Simulation summary

| Formula | Space group | System | Functional | Result |
|---|---|---|---|---|
| MnIrZn4 | C2/m | +1.5% uniaxial strain along [100], other dimensions held | PBEsol+DMFT | largest lasting moment of a d shell in the paramagnet 3.358 μB; largest instantaneous moment of a d shell 3.503 μB |
| In2CuCrS4 | Amm2, No. 38 | - | PBEsol+DMFT | largest lasting moment of a d shell in the paramagnet 4.620 μB; largest instantaneous moment of a d shell 4.663 μB |
| NbPt3Se6Te2 | P3m1, No. 156 | - | PBEsol+DMFT | largest lasting moment of a d shell in the paramagnet 0.427 μB; largest instantaneous moment of a d shell 1.773 μB; mass enhancement of the quasiparticles 1.190 |
| Co4Ni | Immm, No. 71 | +1% biaxial strain in the (100) plane | PBEsol+DMFT | largest lasting moment of a d shell in the paramagnet 0.838 μB; largest instantaneous moment of a d shell 1.629 μB; mass enhancement of the quasiparticles 2.248 |
| B2 TiRu | Pm-3m | - | PBEsol+DMFT | largest lasting moment of a d shell in the paramagnet 0.065 μB; largest instantaneous moment of a d shell 1.556 μB; mass enhancement of the quasiparticles 1.116 |
| TiRh2Ga | Fm-3m, No. 225 | - | PBEsol+DMFT | largest lasting moment of a d shell in the paramagnet 0.111 μB; largest instantaneous moment of a d shell 1.516 μB; mass enhancement of the quasiparticles 1.152 |
| CuClI | P-1, No. 2 | +1.5% uniaxial strain along [100], other dimensions held | PBEsol+DMFT | largest lasting moment of a d shell in the paramagnet 0.014 μB; largest instantaneous moment of a d shell 0.302 μB; mass enhancement of the quasiparticles 1.004 |
| LuCuCoP2 | I-4m2 | - | PBEsol+DMFT | largest lasting moment of a d shell in the paramagnet 0.109 μB; largest instantaneous moment of a d shell 1.321 μB; mass enhancement of the quasiparticles 1.182 |